Computed values

Task: estimate the r2SCAN+rVV10 result for a neutral Pd-on-Si antisite (Pd_Si) (site 3 of 4) in Hf₂NiPdSi₄ in Pm (32-atom cell).
Answer: average DOS within approximately ±0.4 eV of the Fermi level 0.446 states/eV per atom